Computed values

[PET-OMat-S+D3(BJ) (machine-learned potential)] SnPtS2Se2 (P3m1), Ga substituting for Sn, 1 in 4: substitution energy E_sub = 0.1 eV
[HSE06+D3(BJ)] ZnPbO2(010) surface (P21/m), slab thickness = 12.9 Å (remark: doubtful: the cells may differ in a second way, such as a distortion that only some of them made, so their differences needn't come from the stated change): electron affinity χ = 2.7 eV
[PBE+D3(BJ)] CdI2-type hafnium(IV) selenide: V/N = 24 Å3/atom
[PET-OMAD-S (machine-learned potential)] copper thiogallate (Pmn21), neutral copper monovacancy, pure-element reservoirs, 32-atom supercell: defect formation enthalpy ΔH_f = 0.6 eV
[DFT-PBEsol] Ga2La, slab cut parallel to the (11-20) plane, thickness of about 8 Å, with substitution of the outermost Ga by Ge: mean NN distance = 2.738 Å, thickness between the outermost atoms = 6.519 Å, substituent–host NN distance in the slab = 2.489 Å
[DFT (LDA)] GaRu3(0001) surface (P63/mmc), slab thickness = 6.5 Å: density of states N(E) averaged over approximately E_F ± 0.2 eV = 1.267 states/eV per atom
[DFT-PBEsol] GeSi11 (P3m1), substitutional indium impurity at the germanium site, 1 out of 4: cell length a = 3.849 Å, lattice constant c = 19.17 Å, average bond length at the dopant site (4 nearest neighbors) = 2.511 Å, ΔV/V (per-atom volumes) = 0.817 %
[PBE+D3(BJ)] 4H-SnS2 (P63mc), sheet, 1 layer: electron affinity χ = 5.2 eV [lab value: SnS2 (P-3m1): electron affinity = 4.16 eV (single crystal, 300 K, slight surface contamination, possible band bending, XPS and IPES)]
[DFT-PBEsol] CuTa(10-10) surface (R-3m), slab thickness = 6.4 Å: work function Φ = 4.7 eV
[DFT-PBEsol] BaCaF4 (R-3m), (11-20) surface, 8.3 Å film: mean NN distance = 2.347 Å, slab thickness between the outermost nuclei = 6.354 Å, closest atom–atom distance = 2.249 Å
[PET-OMAD-S (machine-learned potential)] Al2Ga2InSb5 (R3m): bulk modulus K = 48 GPa
[HSE06@PBE] rock salt magnesium monosulfide(001) surface, slab thickness = 15.5 Å: ionisation energy = 6.1 eV